Simulation summary

r²SCAN+rVV10 predicts that atomic F adsorbed on hydroxylated α-Al2O3(0001), with 5.1 terminal OH and 5.1 bridging OH per nm² (coverage 0.73 per nm²) (remark: the gap nearly closes, so it's sensitive to the cell and method; a bond of the surface opens) has a deformation energy of the surface of 2.19 eV, an interaction energy of the deformed adsorbate and surface of -4.87 eV, a nonlocal dispersion term of the adsorption energy of -0.09 eV, a zero-point energy change on adsorption of 0.06 eV and a highest harmonic wavenumber of the adsorbate of 737 cm-1. r²SCAN+rVV10 predicts that tricarbonyl(2,3-dimethylbutadiene)ruthenium adsorbed on Si(100)-(2×1), with one OH and one H on each dimer, and every OH on the same side of the row (coverage 0.85 per nm², intact) has a deformation energy of the surface of 0.10 eV, a deformation energy of the adsorbate of 0.01 eV, an interaction energy of the deformed adsorbate and surface of -0.78 eV and a nonlocal dispersion term of the adsorption energy of -0.46 eV. r²SCAN+rVV10 gives XeF2 precursor or reactant on a fluorinated monoclinic HfO2(-111) surface with 18.3 fluorine atoms per nm² (molecularly adsorbed at 0.76 per nm²) (remark: the surface is metastable, as it has a lower form; a bond of the surface opens) a deformation energy of the surface of 0.52 eV, a deformation energy of the adsorbate of 0.16 eV, an interaction energy of the deformed adsorbate and surface of -1.67 eV, a nonlocal dispersion term of the adsorption energy of -0.28 eV, a zero-point energy change on adsorption of 0.03 eV and a highest harmonic wavenumber of the adsorbate of 584 cm-1. r²SCAN+rVV10 predicts that HI adsorbed on α-quartz SiO2(0001) with 9.7 geminal silanols per nm² (coverage 0.70 per nm², intact) has a deformation energy of the surface of 0.02 eV, a deformation energy of the adsorbate of 0.00 eV, an interaction energy of the deformed adsorbate and surface of -0.27 eV, a nonlocal dispersion term of the adsorption energy of -0.14 eV, a zero-point energy change on adsorption of 0.03 eV and a highest harmonic wavenumber of the adsorbate of 2250 cm-1.